Computed values

The (001) facet of Mo5Al3 (#140) (6.6 Å slab) was studied in DFT (PBEsol), where its surface energy equals 2.48 J/m².
The (10-11) facet of Mn2Bi3 (#167) (8.5 Å slab) was studied in DFT (r2SCAN), where its surface energy equals 0.56 J/m².